Computed values

crystal, functional, remark, thermodynamic threshold (T = 0 K) [eV]
gas-phase dissociative electron attachment e⁻ + GaMe2Et → GaMeEt + CH3⁻, ωB97M-V//ωB97X-D3(BJ), not checked against measurements, 3.16